| compound | space group | theory | formation energy [eV/atom] |
|---|---|---|---|
| cubic K₂ZrPoO₆ | Fm3̄m, #225 | SCAN | -2.1 |
| monoclinic ZrTa₂SnSe₈ | P2/m, #10 | SCAN+rVV10 | -0.9 |